First-principles data

orthorhombic W₂Ag (010) surface in No. 69, 6.6-Å-thick slab
functional: DFT-PBE
work function: 4.62 eV

MoPt in Pmma, (100) surface, 11.3 Å film
functional: DFT-PBE
work function: 5.06 eV

Fe2CoNi in P4/mmm, (110) surface, 8.1 Å film
functional: BLYP
remark: doubtful: the cells may differ in a second way, such as a distortion that only some of them made, so their differences needn't come from the stated change
work function: 4.25 eV

monoclinic TaNb₂Se₆ in No. 12, 2D slab, 2-layer slab
functional: PBE+D3(BJ)
work function: 5.09 eV